First-principles data

At the r2SCAN meta-GGA level, Ir2Rh6Nb [C2/m, #12] shows a Vzz(Nb) of 2.19 ×10²¹ V/m², a Nb-site field-gradient asymmetry parameter of 0.38, an abs(CQ) for Nb of 16.9 MHz and a frequency of the uppermost Nb NQR line of 2.79 MHz. According to r2SCAN meta-GGA, Mg2Ca3 [P4/mbm, #127] has a ρλ product along the least favorable axis of 14.1 ×10⁻¹⁶ Ω m².